Simulation summary

| Crystal | System | Method | Remark | Result |
|---|---|---|---|---|
| InGaZnO4 quenched into the amorphous state at 270 K ps⁻¹ | O atom (bonded to 1 In, 1 Ga and 1 Zn at 1.83 to 2.18 Å), defect-free, quenched sample 3 | LAK on r2SCAN geometries | such values missed their lab check; a learned potential made the glass | quadrupole coupling C_Q of ¹⁷O -4.12 MHz |
| amorphous SiO2 surface bearing 4.1 OH groups per nm² | reaction Ru(chd)(CO)3 → Ru(chd)(CO)2* + CO (Ru(chd)(CO)3 = tricarbonyl(1,3-cyclohexadiene)ruthenium) at a full inhibitor layer of bis(dimethylamino)dimethylsilane (bound by SiMe2(NMe2)2 + H* → SiC4H12N* + C2H7N; 2.1 per nm²), 1.45 nm² cell | r2SCAN+rVV10 | not checked against measurements; one patch of a glass that a learned potential made; the slab has a lower form | transition-state energy (relative to the separated reactants) 1.48 eV; activation barrier (from the adsorbed state) 2.22 eV; shift of the transition-state energy by the inhibitor (inhibited less uninhibited surface, each at its best site) 0.61 eV; reaction energy (from the separated reactants to the adsorbed products) 1.21 eV; reaction energy (from the separated reactants to the separated products) 1.26 eV |